Calculated properties

Task: estimate the r²SCAN+rVV10 result for the (10-10) facet of HfNiAuAl [P-3m1] (3.7 Å thick film).
Answer: vacuum work function 3.94 eV

Task: estimate the r2SCAN result for a neutral hydrogen vacancy defect (VH) in HNiOF [R3m] (28 atoms per supercell).
Answer: average outward displacement of the defect's nearest neighbors 0.214 angstrom and greatest distance moved by any host atom 0.214 angstrom